Calculations on Hf5NbFe4 in P4/mmm with DFT (r2SCAN) yield an elastic constant (C11) of 254 GPa, an elastic constant (C12) of 79.5 GPa, an elastic constant (C13) of 88.1 GPa, an elastic constant (C33) of 256 GPa, an elastic constant (C44) of 68.1 GPa and an elastic constant (C66) of 54.6 GPa.
Calculations on Ba2CaYTe4 in P2/m with r²SCAN+rVV10 yield an elastic constant (C44) of 37.1 GPa, an elastic constant (C55) of 36.2 GPa, an elastic constant (C66) of 25.1 GPa, an elastic constant (C15) of -14.5 GPa, an elastic constant (C25) of 15.1 GPa and an elastic constant (C35) of -0.3 GPa.